Computed values

- Cu13Ge3MoS16 (space group P-43n): r2SCAN Drude plasma energy ħΩ_p 1.34 eV, r.m.s. Fermi speed 1.99 ×10⁵ m/s, resistivity–mean free path product (ρλ) 58.0 ×10⁻¹⁶ Ω m²
- AlRb6Sb3 (space group P2_1/m, no. 11): r2SCAN+rVV10 shear elastic modulus 8.4 GPa, modulus of elasticity in tension 21.5 GPa, Poisson's ratio σ 0.27, density 3.79 g/cm3, B 15.8 GPa, universal anisotropy 0.59
- AlZnV4 (space group P4/mmm, no. 123): r2SCAN formation energy from the elements -0.09 eV atom⁻¹
- AlRh5Sc2B2 (space group P4/mbm, no. 127): r2SCAN bulk modulus 210 GPa